Sc3ZnGa2 (space group P4/mmm); GAM; heat of formation: -0.52 eV per atom